ScBi (Fm-3m): theory against experiment

Lattice constant a: calculated: LDA 5.881 Å | lab: 5.95 Å (NaCl type); 5.954 Å (NaCl type, X-ray diffraction)